methylated amorphous SiO2 (a model of SiOCH), with 2.8 Si-CH3 and 1.4 OH per nm², H2 adsorbed on a full inhibitor layer of acetic acid (bound by AcOH + OH* → C2H3O2* + H2O; 0.7 per nm²), 1.45 nm² cell, gas at 10 Pa | transition-state theory on HSE06-D3(BJ)//r²SCAN+rVV10 (remark: r2SCAN+rVV10 missed its lab check on layers' densities and losses; one patch of a glass that a learned potential made; the slab may have a lower form) | log10 θ$_{eq}$ of the intact molecule at 250 °C, neglecting reactions -7.2
a-HfO$_2$ with an OH site density of 6.7 sites/nm², (cyclopentadienyl)tris(dimethylamido)hafnium adsorbed on a full inhibitor layer of ethanethiol (bound by EtSH + OH* → C2H5S* + H2O; 3.3 per nm²), less one molecule per cell,, A = 1.19 nm², P = 10 Pa | transition-state theory on ωB97M-V//r²SCAN+rVV10 (remark: not checked against measurements; one patch of a glass that a learned potential made; with estimated vibrations) | log10 θ$_{eq}$ of the intact molecule at 250 °C, neglecting reactions -2.6
bare W(110) slab, tricarbonyl(cycloheptatriene)molybdenum adsorbed on a full inhibitor layer of 3-hexyne (bound by hexyne → C6H9* + ½ H2; 3.4 per nm²), A = 1.48 nm², P = 10 Pa | transition-state theory on rev-vdW-DF2//r²SCAN+rVV10 (remark: not checked against measurements; with estimated vibrations) | log10 θ$_{eq}$ of the intact molecule at 250 °C, neglecting reactions -9.9
amorphous Al2O3 with 7.2 OH per nm², carrying the product of Ru(dmbd)(CO)3 → Ru(dmbd)(CO)2* + CO, H2 adsorbed, 1.11 nm² cell, gas at 10 Pa | transition-state theory on optB88-vdW//r²SCAN+rVV10 (remark: not checked against measurements; one patch of a glass that a learned potential made; the slab has a lower form) | log10 θ$_{eq}$ of the intact molecule at 250 °C, neglecting reactions -6.8
bare Ru(0001) slab, tetrakis(dimethylamido)hafnium adsorbed on a full inhibitor layer of methanethiol (bound by MeSH → CH3S* + ½ H2; 6.3 per nm²), less one molecule per cell,, A = 1.57 nm², P = 10 Pa | transition-state theory on optB88-vdW//r²SCAN+rVV10 (remark: not checked against measurements; the inhibitors move aside, over an unknown barrier; with estimated vibrations) | log10 θ$_{eq}$ of the intact molecule at 250 °C, neglecting reactions -13.4
amorphous Si3N4 with 4.3 NH2 and 4.3 NH per nm², (benzene)(1,3-cyclohexadiene)ruthenium adsorbed on a full inhibitor layer of acetic acid (bound by AcOH + NH2* → C2H3O2* + NH3; 4.3 per nm²), 1.16 nm² cell, gas at 10 Pa | transition-state theory on r²SCAN+rVV10 (remark: not checked against measurements; one patch of a glass that a learned potential made; the slab has a lower form; with estimated vibrations) | log10 θ$_{eq}$ of the intact molecule at 250 °C, neglecting reactions -7.1
bare Mo(110) slab, Mo(C6H6)2 adsorbed on a full inhibitor layer of butanethiol (bound by BuSH → C4H9S* + ½ H2; 5.9 per nm²), A = 1.54 nm², P = 10 Pa | transition-state theory on optB88-vdW//r²SCAN+rVV10 (remark: not checked against measurements; a structure isn't fully relaxed; with estimated vibrations) | log10 θ$_{eq}$ of the intact molecule at 250 °C, neglecting reactions -9.6
bare TiN(100) surface, (cyclopentadienyl)tris(dimethylamido)hafnium adsorbed, A = 1.16 nm², P = 10 Pa | transition-state theory on r²SCAN+rVV10 (remark: not checked against measurements; crowded by its periodic images) | log10 θ$_{eq}$ of the intact molecule at 250 °C, neglecting reactions -0.2
bare Cu(111) slab, MoCl5 adsorbed on a full inhibitor layer of ethanol (bound by EtOH → C2H5O* + ½ H2; 4.7 per nm²), less one molecule per cell,, A = 1.48 nm², P = 10 Pa | transition-state theory on rev-vdW-DF2//r²SCAN+rVV10 (remark: not checked against measurements; the inhibitors move aside, over an unknown barrier; with estimated vibrations) | log10 θ$_{eq}$ of the intact molecule at 400 °C, neglecting reactions 0.0